* Li4GaH4 (space group #87): PET-OMat-S (machine-learned potential) lowest optical phonon at the zone centre (negative if imaginary) 162.7 cm⁻¹
* NbP (space group #109), uniaxial strain ∥ [001]: +1.5%: PBE lowest optical phonon at the zone centre (negative if imaginary) 177.2 cm⁻¹